{"formula": "Mg3K2RbH9", "sg": "R-3m", "xc": "hybrid DFT (HSE06)", "computed band gap [eV]": 3.88}